Simulation summary

Task: estimate the r²SCAN+rVV10 result for ZnCuSn6O8 (space group I4mm).
Answer: magnetic moment 0.1 μB per atom

Task: estimate the AM05 result for the (110) surface plane of cobalt monogermanide (space group Pm-3m) (10.2 Å film).
Answer: magnetic moment 0.2 μB per atom